## ordered Cd₀.₈₇₅Zn₀.₁₂₅Se₀.₆₂₅Te₀.₃₇₅ (P3m1), Bi-on-Se substitution (site 3 of 5), 1 in 15
optPBE-vdW results
remark: doubtful: it includes the strain energy of another functional's geometry
substitution energy: 2.3 eV

## imiterite (HgAg₂S₂), (010) slab, 11.8 Å film
HSEsol results
theoretical band gap: 1.6 eV